{"formula": "the gas-phase reaction Ni(CO)3(py) → Ni(CO)2(py) + CO", "case": "py: pyridine", "xc": "ωB97M-V//PBE0-D3(BJ)", "remark": "this method missed its lab check; unsure, as CCSD(T) disagrees", "ΔH_diss(298 K) of the bond [kJ/mol]": 90.1, "ΔGr at 298 K and 1 bar [kJ/mol]": 49, "ΔGr at 500 K and 1 bar [kJ/mol]": 21, "ΔGr at 700 K and 1 bar [kJ/mol]": -8}
{"formula": "the gas-phase reaction AlMe2(SMe) → AlMe2 + SMe", "xc": "r2SCAN-D4//PBE0-D3(BJ)", "remark": "not checked against measurements", "ΔH_diss(298 K) of the bond [kJ/mol]": 367.3}
{"formula": "gas-phase reaction Pd(PF3)3 → Pd(PF3)2 + PF3", "xc": "r2SCAN-D4//PBE0-D3(BJ)", "remark": "not checked against measurements", "ΔH_diss(298 K) of the bond [kJ/mol]": 109.3}
{"formula": "gas-phase reaction AlMe2(OSiH3) → AlMe(OSiH3) + Me", "xc": "r2SCAN-D4//PBE0-D3(BJ)", "remark": "not checked against measurements", "ΔH_diss(298 K) of the bond [kJ/mol]": 320.5}
{"formula": "gas-phase reaction As(NH2)3 → As(NH2)2 + NH2", "xc": "r2SCAN-D4//PBE0-D3(BJ)", "remark": "not checked against measurements", "ΔH_diss(298 K) of the bond [kJ/mol]": 277.8}
{"formula": "gas-phase reaction Ir(C5Me5)(chd) → Ir(chd) + C5Me5", "case": "chd: 1,3-cyclohexadiene", "xc": "r2SCAN-D4//PBE0-D3(BJ)", "remark": "not checked against measurements", "ΔH_diss(298 K) of the bond [kJ/mol]": 487.0}
{"formula": "gas-phase reaction TaF4(OH) → TaF3(OH) + F", "xc": "ωB97M-V//PBE0-D3(BJ)", "ΔH_diss(298 K) of the bond [kJ/mol]": 577.2, "ΔGr at 298 K and 1 bar [kJ/mol]": 534, "ΔGr at 500 K and 1 bar [kJ/mol]": 503, "ΔGr at 700 K and 1 bar [kJ/mol]": 473}
{"formula": "gas-phase reaction GaMe3(NHMe2) → GaMe3 + HNMe2", "xc": "PBE0-D3(BJ)", "remark": "this method missed its lab check", "ΔH_diss(298 K) of the bond [kJ/mol]": 81.9, "ΔS of reaction at T = 298 K and p = 1 bar [J/(mol K)]": 169}
{"formula": "gas-phase reaction AsCl2(NHtBu) → AsCl2 + NHtBu", "xc": "ωB97M(2)//PBE0-D3(BJ)", "remark": "not checked against measurements", "ΔH_diss(298 K) of the bond [kJ/mol]": 284.1}
{"formula": "the gas-phase reaction MnBr → Mn + Br", "xc": "PBE0-D3(BJ)", "ΔH_diss(298 K) of the bond [kJ/mol]": 311.5, "ΔS of reaction at T = 298 K and p = 1 bar [J/(mol K)]": 84}
{"formula": "gas-phase reaction Zn(iPr)Cl → ZnCl + iPr", "xc": "CCSD(T)//PBE0-D3(BJ)", "remark": "the same calculation in ωB97M-V missed its lab check", "ΔH_diss(298 K) of the bond [kJ/mol]": 289.7}
{"formula": "gas-phase reaction GaMe3(CO) → GaMe3 + CO", "xc": "PBE0-D3(BJ)", "remark": "this method missed its lab check", "ΔH_diss(298 K) of the bond [kJ/mol]": 18.6, "ΔS of reaction at T = 298 K and p = 1 bar [J/(mol K)]": 131}
{"formula": "gas-phase reaction AlCl2Br → AlClBr + Cl", "xc": "ωB97M-V//PBE0-D3(BJ)", "remark": "not checked against measurements", "ΔH_diss(298 K) of the bond [kJ/mol]": 484.2, "ΔGr at 298 K and 1 bar [kJ/mol]": 443, "ΔGr at 500 K and 1 bar [kJ/mol]": 415, "ΔGr at 700 K and 1 bar [kJ/mol]": 386}
{"formula": "gas-phase reaction AsH2(CF3) → AsH2 + CF3", "xc": "ωB97M(2)//PBE0-D3(BJ)", "ΔH_diss(298 K) of the bond [kJ/mol]": 271.0}
{"formula": "the gas-phase reaction Mo(NH2)4 → Mo(NH2)3 + NH2", "xc": "ωB97M(2)//PBE0-D3(BJ)", "remark": "not checked against measurements", "ΔH_diss(298 K) of the bond [kJ/mol]": 311.1}
{"formula": "the gas-phase reaction SiH3(CF3) → SiH2(CF3) + H", "xc": "CCSD(T)//PBE0-D3(BJ)", "ΔH_diss(298 K) of the bond [kJ/mol]": 389.8}
{"formula": "the gas-phase reaction Co(nacnac)2 → Co(nacnac) + nacnac", "case": "nacnac: N,N'-dimethyl-2,4-pentanediiminato", "xc": "r2SCAN-D4//PBE0-D3(BJ)", "remark": "not checked against measurements", "ΔH_diss(298 K) of the bond [kJ/mol]": 418.1}
{"formula": "gas-phase reaction GaEt3(NH3) → GaEt3 + NH3", "xc": "CCSD(T)//PBE0-D3(BJ)", "ΔH_diss(298 K) of the bond [kJ/mol]": 68.7}
{"formula": "gas-phase reaction Co(CO)2(NO)(SMe2) → Co(CO)2(NO) + Me2S", "xc": "ωB97M-V//PBE0-D3(BJ)", "remark": "this method missed its lab check; spin-contaminated", "ΔH_diss(298 K) of the bond [kJ/mol]": 101.2, "ΔGr at 298 K and 1 bar [kJ/mol]": 52, "ΔGr at 500 K and 1 bar [kJ/mol]": 16, "ΔGr at 700 K and 1 bar [kJ/mol]": -19}
{"formula": "gas-phase reaction GeMe3(vinyl) → GeMe3 + vinyl", "xc": "CCSD(T)//PBE0-D3(BJ)", "remark": "not checked against measurements", "ΔH_diss(298 K) of the bond [kJ/mol]": 373.7}
{"formula": "gas-phase reaction SiMe3(dmp) → SiMe3 + dmp", "case": "dmp: 3-dimethylaminopropyl", "xc": "CCSD(T)//PBE0-D3(BJ)", "remark": "not checked against measurements", "ΔH_diss(298 K) of the bond [kJ/mol]": 372.2}
{"formula": "gas-phase reaction SiBr3 → SiBr2 + Br", "xc": "PBE0-D3(BJ)", "ΔH_diss(298 K) of the bond [kJ/mol]": 228.6, "ΔS of reaction at T = 298 K and p = 1 bar [J/(mol K)]": 126}
{"formula": "the gas-phase reaction InMe2(OiPr) → InMe2 + OiPr", "xc": "ωB97M-V//PBE0-D3(BJ)", "remark": "not checked against measurements", "ΔH_diss(298 K) of the bond [kJ/mol]": 338.1, "ΔGr at 298 K and 1 bar [kJ/mol]": 286, "ΔGr at 500 K and 1 bar [kJ/mol]": 247, "ΔGr at 700 K and 1 bar [kJ/mol]": 209}
{"formula": "gas-phase reaction Co(CO)2(NO)(py) → Co(CO)2(NO) + pyridine", "case": "py: pyridine", "xc": "ωB97M-V//PBE0-D3(BJ)", "remark": "this method missed its lab check; spin-contaminated", "ΔH_diss(298 K) of the bond [kJ/mol]": 103.1, "ΔGr at 298 K and 1 bar [kJ/mol]": 52, "ΔGr at 500 K and 1 bar [kJ/mol]": 15, "ΔGr at 700 K and 1 bar [kJ/mol]": -21}
{"formula": "the gas-phase reaction Mo(iPrCp)2H2 → Mo(iPrCp)H2 + iPrCp", "xc": "PBE0-D3(BJ)", "remark": "not checked against measurements; a ground state's spin is unsure", "ΔH_diss(298 K) of the bond [kJ/mol]": 477.3, "ΔS of reaction at T = 298 K and p = 1 bar [J/(mol K)]": 266}
{"formula": "the gas-phase reaction Ti(nBu)(NMe2)3 → Ti(NMe2)3 + nBu", "xc": "ωB97M(2)//PBE0-D3(BJ)", "ΔH_diss(298 K) of the bond [kJ/mol]": 267.0}
{"formula": "gas-phase reaction Mn(EtCp)2 → Mn(EtCp) + EtCp", "xc": "PBE0-D3(BJ)", "remark": "not checked against measurements; the functionals disagree widely; a ground state's spin is unsure", "ΔH_diss(298 K) of the bond [kJ/mol]": 251.1, "ΔS of reaction at T = 298 K and p = 1 bar [J/(mol K)]": 240}
{"formula": "the gas-phase reaction GeH3(NEt2) → GeH2(NEt2) + H", "xc": "ωB97M-V//PBE0-D3(BJ)", "ΔH_diss(298 K) of the bond [kJ/mol]": 328.7, "ΔGr at 298 K and 1 bar [kJ/mol]": 294, "ΔGr at 500 K and 1 bar [kJ/mol]": 269, "ΔGr at 700 K and 1 bar [kJ/mol]": 244}
{"formula": "gas-phase reaction Zr(NMe2)3(OSiH3) → Zr(NMe2)3 + OSiH3", "xc": "ωB97M-V//PBE0-D3(BJ)", "remark": "not checked against measurements", "ΔH_diss(298 K) of the bond [kJ/mol]": 566.7, "ΔGr at 298 K and 1 bar [kJ/mol]": 519, "ΔGr at 500 K and 1 bar [kJ/mol]": 483, "ΔGr at 700 K and 1 bar [kJ/mol]": 447}
{"formula": "gas-phase reaction RhCp(C2H4)2 → RhCp(C2H4) + C2H4", "xc": "PBE0-D3(BJ)", "remark": "not checked against measurements", "ΔH_diss(298 K) of the bond [kJ/mol]": 171.8, "ΔS of reaction at T = 298 K and p = 1 bar [J/(mol K)]": 159}
{"formula": "gas-phase reaction Ti(SiH3)(OMe)3 → Ti(SiH3)(OMe)2 + OMe", "xc": "r2SCAN-D4//PBE0-D3(BJ)", "remark": "not checked against measurements", "ΔH_diss(298 K) of the bond [kJ/mol]": 428.9}
{"formula": "the gas-phase reaction GeCl3(NHiPr) → GeCl3 + NHiPr", "xc": "ωB97M(2)//PBE0-D3(BJ)", "remark": "not checked against measurements", "ΔH_diss(298 K) of the bond [kJ/mol]": 342.5}